Within HSE06 on r²SCAN geometries, a Ga atom (bonded to 5 O and 1 H; to 5 O without the defect; 1.83 Å from the defect) at interstitial H (charge -1; as H on metal; nearest metals Zn at 1.6 Å, Ga at 1.8 Å, Ga at 2.7 Å, In at 3.1 Å and Ga at 3.3 Å) in amorphous-phase InGaZnO$_{4}$ (remark: such values missed their lab check; a learned potential made the glass; usually not the lowest form at this charge) is found to have a quadrupole coupling C_Q of ⁷¹Ga of -11.9 MHz.